{"formula": "gallium monoarsenide", "case": "indium at an interstitial site", "xc": "the study of a defect in DD-RSH-CAM (with r2SCAN's lattice and size correction)", "distance of the deepest charge transition level from the closer band edge, calculated with DD-RSH-CAM [eV]": 0.52}